[RPBE on r2SCAN+rVV10 geometries] a shorted capacitor of polar (Pca21) HfO2 (001) between B-ended ZrB2(0001) electrodes, 8 cation planes thick, AlB2-type ZrB2 strained to fit the film, abrupt single-domain model, polarization counted from cubic fluorite (remark: not checked against measurements): normal component of the electric field within the film (negative if directed against the polarisation) = 6.4 MV/cm
[r2SCAN+rVV10//rev-vdW-DF2] CHCCHC on Al/Cu-terminated θ-CuAl₂(101) (remark: the same calculation in rev-vdW-DF2 missed its lab check): formation energy w.r.t. CH₄(g) + H₂(g) = 7.04 eV